DFT results

HfO₂/SiO₂ (IL)/Si(001), O atom (bonded to 2 Si at 1.62 to 1.70 Å and 1 Hf at 2.42 Å; 2.5 Å from the defect's centre; 0.9 Å into the amorphous SiO2 from the SiO2/HfO2 interface nearest the channel's upper face) at an O vacancy (charge 0; 1.6 Å into the amorphous SiO2 from the SiO2/HfO2 interface nearest the channel's upper face) in a stack by HSE06 ΔSCF (remark: atoms' shifts narrowly missed their lab check; one small model of the interface) => O 1s chemical shift relative to the same atom in the absence of the defect 2.01 eV